{"compound": "tungsten", "space_group": "#229", "system": "adsorbed Cl* on the (110) facet, unreconstructed, with the step along [1-11], on the vicinal (5 4 -1) surface with terraces 11.6 Å wide, one Cl per 8.2 Å of step, with Cl at the step, bonded to 2 W of the terrace and 1 W of the step's foot", "method": "PBEsol", "remark": "not checked against measurements; on a coarse k-mesh; may be a saddle", "site energy referenced to the most favourable position at the step [eV]": 0.85}